| formula | symmetry | theory | remark | E_mix (ref. Na2LaSbTe4 and Na2LaSbS4, both P2/m) [meV per atom] |
|---|---|---|---|---|
| Na2LaSbTe3S | Pm | r²SCAN+D3(BJ)-ATM | doubtful: the cell and its end members may not have kept one structure | -3.324 |